Computed values

Within ωB97M-V/SMD//B3LYP-D4, the aqueous cleavage of the Ga-O bond of Ga(OH)F(H2O)-OGa(OH)2(H2O) (a cluster model of Ga2O3) by F⁻ (3 further explicit waters, etchant at 1 mol/L, a path on which the metal first binds the new group) (remark: this method missed its lab check; the metal has fewer neighbors than in many solids, so may react far more easily than its film; the metal may hold too few waters; ωB97M-V's barriers on metals are below measured ones; forms with a further bridge, which can be much lower, were left out) is found to have an electronic part (gas phase) of the Gibbs activation barrier at 25 °C of -0.7 kJ mol⁻¹, a continuum solvation component of the Gibbs free energy barrier at 25 °C of 28.2 kJ mol⁻¹, a contribution of the zero-point energy change to the free energy of activation at 25 °C of -2.2 kJ mol⁻¹, a thermal enthalpy term ΔH‡_therm of the Gibbs energy of activation at 25 °C of -3.0 kJ mol⁻¹ and an entropy correction (-TΔS) to the Gibbs activation energy at 25 °C of 4.9 kJ mol⁻¹. Within rev-vdW-DF2, the band of the rock of CH3 bonded to Si (the highest in wavenumber of 3 such; 2 modes per cell) at the reacting site after the step O-H* + SiMe3Cl → O-SiMe2Cl* + CH4 on a-SiO2 (4.1 OH/nm²) (lateral cell size 1.5 nm²) (remark: such values missed their lab check in r2SCAN+rVV10; one small patch, and a learned potential made the glass; the product may have lower forms) is found to have an ω_harm (intensity-weighted mean) of 822 cm⁻¹. Hf(OiPr)4 adsorbed on TiN(111), with a full layer of O in the places of the next N, and H on one O in three (coverage 0.62 × 10¹⁴ cm⁻², molecular state) was studied in rev-vdW-DF2 (remark: an idealized termination), where its min. d(Hf–O), adsorbate Hf to surface O equals 2.22 angstrom. The recoil ejection of HfF from the surface of amorphous HfO2 with 6.7 OH per nm², then modified (OH replaced by F: 0.8 per nm²) (1.19 nm² cell, 0 K, one simulation of a 15.4 eV kick along the outward normal to the whole HfF unit, which is anchored by 6 Hf-O bonds and whose Hf sits 1.67 Å below the top atom) was studied in r²SCAN molecular dynamics (remark: may be off, as the trajectory didn't conserve energy well; the fragment may still share charge with the slab where its flight was stopped; a learned potential made the glass), where its maximum attractive force on the departing HfF equals 6.94 eV/Å, its increase in HfF height at maximum force F_max equals 2.64 angstrom, its off-normal angle of the HfF(OH)4 trajectory as it gets clear of the surface equals 10 °, its in-plane centre-of-mass kinetic energy of the HfF(OH)4 group as it comes free equals 0.09 eV, its internal (rotational + vibrational) kinetic energy of the ejected HfF(OH)4 as it comes clear equals 1.13 eV and its slab KE as the HfF(OH)4 fragment clears the surface equals 0.94 eV. A Ga atom (neighbours O at 1.84, 1.85 and 1.90 Å; H at 1.63 Å; nearest metal Ga at 3.12 Å; 1.63 Å from the defect) at an O vacancy holding one H (charge 0; as H on metal; the missing O was bonded to 3 Ga; nearest metals Ga at 1.6 Å, Ga at 1.9 Å, Ga at 2.1 Å, Ga at 3.6 Å and Ga at 3.6 Å) in gallium zinc oxide (amorphous, 2 Ga per 1 Zn) was studied in r²SCAN (remark: not checked against measurements; a learned potential made the glass; this method's Ga and In couplings were 30 to 70% too small in two measured radicals; the isotropic part lacks core polarization; this form is never the stable one in HSE06), where its A_iso(⁶⁹Ga) equals 606 MHz, its ⁶⁹Ga hyperfine tensor principal component with the smallest absolute value equals 579 MHz, its intermediate-magnitude principal component of the gallium-69 hyperfine interaction equals 581 MHz and its largest-magnitude ⁶⁹Ga A-tensor principal component equals 660 MHz. An O atom (bonded to 4 Zn; 2.60 Å from the defect) at an O vacancy holding one H (charge -1; as H on metal; the missing O was bonded to 2 In and 2 Zn; nearest metals In at 1.3 Å, In at 1.7 Å, In at 2.8 Å, Zn at 3.8 Å and Ga at 3.8 Å) in In-Ga-Zn oxide (amorphous, 3:1:2 metal atomic ratio) was studied in HSE06 on r²SCAN geometries (remark: such values missed their lab check; a learned potential made the glass; metals trap two of the electrons, and in HSE06 such forms are almost never as stable as charge +1), where its nuclear quadrupole coupling constant C_Q of ¹⁷O equals 1.14 MHz. Within PBEsol on rescaled r²SCAN geometries, an isolated [111] wire in vacuum, 1.06 nm in diameter, of rhodium [Fm-3m, No. 225] (42 atoms/cell, 300 K, I ∥ wire axis) (remark: not checked against measurements; functionals differ widely on its moments; the k-mesh may miscount a channel) is found to have a G_ball of 6.02 G₀, a ballistic conductance per unit cross-sectional area of 0.539 ×10¹⁵ S/m², a ballistic conductance per unit area relative to bulk of 0.243, a bulk-normalized conductivity (CRTA, same τ as bulk) of 0.0441 and a majority-spin fraction of the ballistic conductance of 48 %. cleavage of the SbO–Cl bond in gas-phase SbOCl was studied in r²SCAN-D4//ωB97X-D3(BJ) (remark: not checked against measurements), where its BDE at 0 K equals 3.49 eV. Within transition-state theory on HSE06-D3(BJ)//r²SCAN+rVV10, the reaction C2F3O2* + H* → CF3COOH at a full inhibitor layer of CF3COOH (bound by CF3COOH + NH2* → C2O2F3* + NH3; 3.4 per nm²) on amorphous Si3N4 with 4.3 NH2 and 4.3 NH per nm² (1.16 nm² cell) (remark: r2SCAN+rVV10 missed its lab check on layers' densities and losses; its edge-sharing tetrahedra may be unusually reactive; no saddle was found; one patch of a glass that a learned potential made; the loss may only thin the layer; the slab has a lower form; with estimated vibrations) is found to have a log10 of the net rate per site in s⁻¹ at 150 °C, ignoring competing reactions of -25.7, a log10 of the net rate per site in s⁻¹ at 250 °C, ignoring competing reactions of -17.4, a log10 of the net rate per site in s⁻¹ at 350 °C, ignoring competing reactions of -11.8 and a log10 of the net rate per site in s⁻¹ at 450 °C, ignoring competing reactions of -7.7. Within B3LYP-D4/C-PCM with no outer waters, the [Ni(NH3)6]²⁺ complex in water (octahedral coordination, spin triplet) is found to have a bond distance d(N–H) for the H with the most positive atomic charge of 1.023 angstrom, a ZPE of 598.3 kJ mol⁻¹, a harmonic wavenumber of the symmetric Ni–ligand stretch of 356 cm⁻¹ and a coordination number of the Ni center of 6. Within LDA, a rutile TiO2 supercell (16 formula units) containing 1 oxygen vacancy and 2 Al substituting for Ti (lowest-energy configuration found, (110) film coherently strained to IrO2, space group Cm, ideal rutile axes with a ≤ b, single domain at 0 K and constant strain) (remark: the same calculation in r2SCAN+rVV10 missed its lab check; the rutile cell can't hold a distortion that may lower it; for one orientation of the dopants; the cell is polar, so this may be a frozen ferroelectric's response; undoped rutile TiO2 comes out much too soft) is found to have an out-of-plane dielectric constant between fields of ±1 MV/cm of 47.6, a field-induced polarization perpendicular to the film at 1 MV/cm, for the stiffer field polarity of 4.08 μC/cm² and a capacitive energy density at 1 MV/cm (E ⊥ film plane, stiffer bias direction) of 2.02 J/cm³. N on Si's site next to S on Si's site in diamond cubic Si [Fd-3m] (charge +1, C3v symmetry, atom: the defect's N, with 3 Si as neighbours) was studied in r²SCAN, where its largest eigenvalue of the on-site force-constant matrix (all other atoms held fixed) equals 19.6 eV/Å², its on-site force constant along the intermediate principal axis (all other atoms fixed) equals 19.2 eV/Å² and its on-site force constant along the softest direction (all other atoms fixed) equals 6.29 eV/Å². the gas-phase dissociative ionization e⁻ + NbCl4(SMe) → NbCl3(SMe) + Cl⁺ + 2 e⁻ was studied in PBE0-D3(BJ)//ωB97X-D3(BJ) (remark: not checked against measurements), where its thermochemical threshold at 0 K equals 15.89 eV. carbon [Fd-3m, No. 227] (constant hydrostatic P = 8 GPa, tension ∥ [111], other σ_ij relaxed, σ and ε referenced to the state under P alone) was studied in r²SCAN, where its ΔH at tensile strain ε = 13.2% equals 275.1 meV/atom, its ΔH at tensile strain ε = 13.8% equals 292.4 meV/atom, its ΔH at tensile strain ε = 14.4% equals 312.2 meV/atom and its ΔH at tensile strain ε = 15% equals 331.7 meV/atom. Within r²SCAN, an H on metal at an O vacancy holding two H (charge +2) in amorphous InGaZnO4 of low density (5.53 g/cm³) (remark: such values missed their lab check, which had only other elements; a learned potential made the glass; some sites include a lasting rearrangement of the glass) is found to have a magnitude of the ²H NQCC C_Q, 8-site average of 0.059 MHz, a smallest ²H NMR quadrupolar coupling magnitude C_Q in a set of 8 sites of 0.030 MHz, an upper end of the range of ²H C_Q magnitudes at 8 sites of 0.077 MHz and a ²H C_Q magnitude std. dev. (1σ, 8 sites) of 0.015 MHz. planar-constrained hexagonal h-ZnO doped with Sc on 4.17% of cation sites and charge-balanced by 2.08% cation vacancies (cell and ions relaxed to zero stress, single Zn45Sc2O48 SQS cell) was studied in r²SCAN+rVV10, where its mean atomic charge of Zn from Bader analysis equals 1.31 e, its mean atomic charge of Sc from Bader analysis equals 2.04 e and its mean atomic charge of O from Bader analysis equals -1.31 e. Within optB88-vdW//r²SCAN+rVV10, HfCl4 adsorbed on a full inhibitor layer of butyl(dimethylamino)dimethylsilane (bound by SiMe2(nBu)(NMe2) → SiC8H20N* + ½ H2; 1.3 per nm²), less one molecule per cell, on bare Cu(111) (1.48 nm² cell) (remark: not checked against measurements) is found to have a ΔE_ads for the molecularly adsorbed state (negative = stable) of -1.18 eV. Within r²SCAN-D4//ωB97X-D3(BJ), the formation of Mo(HCOO)(OH)Br2 from MoO2Br2 and HCHO via gas-phase addition (remark: not checked against measurements) is found to have a TS enthalpy at 298 K relative to separated reactants (singlet pathway, step 1 of 2) of 53.0 kJ mol⁻¹. H on S's site in zinc-blende CdS [F-43m] was studied in DD-RSH-CAM, where its d_min(H–Cd), q = +1 equals 1.98 angstrom, its displacement of H from the lattice site in charge state +1 equals 0.68 angstrom, its d_min(H–Cd), q = -1 equals 1.84 angstrom and its displacement of H from the lattice site in charge state -1 equals 1.62 angstrom. the reaction SiH3Cl* → SiH3* + Cl* on Si-terminated tetragonal MoSi2(112) precovered with 16.9 Si per nm² (1.24 nm² cell) was studied in rev-vdW-DF2 (remark: this method missed its lab check on clean surfaces' barriers; the surface itself rearranges; the layer rearranges into a lower form than its reference; the layer has a lower arrangement that the search missed; counts from the reactant's rearranged layer), where its activation energy from the adsorbed reactant equals 0.64 eV and its reverse activation barrier from the separately adsorbed products equals 2.01 eV. Within HSE06-D3(BJ)//r²SCAN+rVV10, the ligand transfer F* + Zn(CH3)2 → CH3* + ZnF(CH3), which hands CH3 to a top Al atom (originally bonded to 3 O and 3 F) on (0001) surface of fluorinated α-Al2O3, 15.3 F atoms/nm² (lateral cell area of 1.37 nm²) (remark: not checked against measurements; a surface atom is also pulled from its site) is found to have a reaction energy before product desorption, relative to the separated reactants of 1.16 eV. tetragonal (P42/nmc) Hf0.5Zr0.5O2:Y with Y at a cation-site fraction of 12.5% and compensating V_O at an O-site fraction of 3.12% (cell and ions relaxed to zero stress, single Hf14Zr14Y4O62 SQS cell) was studied in HSE06 (remark: the same calculation in r2SCAN+rVV10 missed its lab check; the tetragonal cell is distorted, and is tetragonal only on average), where its mean static dielectric constant at fixed strain equals 33.9, its lowest principal low-frequency permittivity at constant strain, electronic plus ionic equals 24.1, its intermediate principal low-frequency dielectric constant at constant strain, ionic plus electronic equals 33.9 and its largest principal static dielectric constant at fixed strain equals 43.7. Within r²SCAN, the exchange of a solute Zn atom with a neighboring Ru vacancy in ruthenium [P6_3/mmc, No. 194] (hop length 2.64 Å, hop vector (0.33, 0.67, 0.5) in units of the lattice vectors a, b, c) (remark: not checked against measurements) is found to have a migration barrier of 0.90 eV. Within r²SCAN+rVV10, the reaction HfCl4 → HfCl3* + Cl* at a full inhibitor layer of hexafluoroacetylacetone (enol) (bound by Hhfac → C5HO2F6* + ½ H2; 2.0 per nm²), less one molecule per cell, on pristine W(110) (lateral cell area: 1.48 nm²) is found to have a Bader charge of the reacting W atom at the transition state of 0.20 e, a Bader charge of the reacting Hf atom at the transition state of 1.85 e and a Bader charge of the reacting Cl atom at the transition state of -0.59 e.